Simulation summary

According to RPBE, Si DB with Si_2O backbonding near the interface of HfO2/SiO2/Si(001) (0.6 Å into the Si from interface 1, the upper (001) face of Si against SiO2, total charge 0, reaction: Si• + H2O → Si-OH + H) (remark: one path at one site in one model; the released atom ends up bonded, not free; an end point may not be fully relaxed; not checked against measurements) has an initial-state energy, EIS, with the lone neutral dangling bond and H2O in the gas phase as the energy zero of -0.98 eV, a ΔETS vs. DB⁰ + H2O(g) of 0.99 eV and an energy change from the isolated neutral dangling bond and gaseous H2O to the final state of 0.40 eV.
At the LC-ωPBE level, threefold-coordinated Ge atom bonded to two Ge and one O, close to the GeO2/Ge(001) interface (0.9 Å into the Ge from interface 1, total charge 0, reaction: Ge• + H2O → Ge-OH + H) (remark: one path at one site in one model; the released atom ends up bonded, not free; an end point may not be fully relaxed; the path dips below its start; not checked against measurements) shows an initial-state energy, EIS, with the lone neutral dangling bond and H2O in the gas phase as the energy zero of 0.21 eV.